First-principles data

[HSE06] ordered Hf0.5Zr0.5O2 (Pc), La-for-Zr substitution next to a W-for-Hf substitution, polar orthorhombic polymorph, (001) planes occupied alternately by hafnium and zirconium, defect with net charge -2, electron spin 3/2 and symmetry close to C1: summed spin population Σρ(Hf) = 0.05 electrons, summed spin population Σρ(La) = 0.01 electrons, summed spin population Σρ(O) = 0.66 electrons, summed spin population Σρ(W) = 2.15 electrons, summed spin population Σρ(Zr) = 0.13 electrons
[HSE06] monoclinic hafnium dioxide (P2_1/c), Ta-for-Hf substitution next to interstitial N, spin-1/2 center with charge -3 and roughly C1 symmetry: summed spin population Σρ(Hf) = 0.10 electrons, summed spin population Σρ(N) = 0.03 electrons, summed spin population Σρ(O) = 0.21 electrons, summed spin population Σρ(Ta) = 0.66 electrons
[r2SCAN on HSE06 geometries] beta-trisilicon tetranitride (P6_3/m), Hf-for-Si substitution next to a Hf-for-Si substitution, spin-1/2 center with charge -1 and roughly C1 symmetry: summed spin population Σρ(Hf) = 0.56 electrons, summed spin population Σρ(N) = 0.30 electrons, summed spin population Σρ(Si) = 0.14 electrons